First-principles data

Formula & Case & Theory & Remark & Standard deviation of the complete electron paramagnetic resonance line shape from hyperfine coupling to indium, gallium and hydrogen nuclei [mT] & rms width of the whole ESR spectrum from In, Ga and H hyperfine coupling with the dominant nucleus omitted [mT] & Spin participation ratio (as a fraction of a cell of about 170 atoms) \\
\hline
amorphous InGaZnO₄ quenched at 3 K/ps & O vacancy holding two H (charge +1; as H2; the missing O was bonded to 1 In, 1 Ga and 1 Zn; nearest metals In at 2.1 Å, Zn at 2.4 Å, Zn at 2.9 Å, Ga at 3.0 Å and Ga at 3.2 Å) & HSE06 on r2SCAN geometries & not checked against measurements; a learned potential made the glass; it may ionize in a larger cell; this form is never the stable one in HSE06 & 711.6 & 7.3 & 0.021 \\